First-principles data

## TbCuAsH in P4/nmm, No. 129, (111)-oriented surface
r2SCAN results
surface energy γ: 1.2 J/m²